DFT results

According to r²SCAN, VNi6Zn (P4/mmm) has an elastic constant (C11) of 299 GPa, an elastic constant (C12) of 174 GPa, an elastic constant (C13) of 180 GPa, an elastic constant (C33) of 289 GPa, an elastic constant (C44) of 143 GPa and an elastic constant (C66) of 142 GPa.
According to r²SCAN+U, rhombohedral SnSc$_2$CoO$_6$ (R3, rhombohedral) has an elastic constant (C15) of -4.0 GPa.
At the r²SCAN level, orthorhombic AuMg$_4$Ca (Pmma, orthorhombic) shows an elastic constant (C11) of 59.4 GPa, an elastic constant (C12) of 37.4 GPa, an elastic constant (C13) of 28.4 GPa, an elastic constant (C22) of 57.7 GPa, an elastic constant (C23) of 33.2 GPa and an elastic constant (C33) of 68.6 GPa.
According to r²SCAN, triclinic Ga$_3$Ba$_3$N$_5$ (P-1, triclinic) has an elastic constant (C24) of -0.8 GPa, an elastic constant (C25) of 2.3 GPa, an elastic constant (C26) of 12.3 GPa, an elastic constant (C34) of 7.5 GPa, an elastic constant (C35) of -15.3 GPa and an elastic constant (C36) of -0.8 GPa.